Calculated properties

rhombohedral Cd4S3Te(11-20) in R3m, 6.3 Å thin film by MACE-MPA-0 (machine-learned potential) => surface energy 0.27 J/m²
trigonal Ge3Si in P3, neutral Si monovacancy (site 3 of 3), 72-atom cell, Ge-rich growth conditions by r2SCAN (remark: doubtful) => formation energy 2.56 eV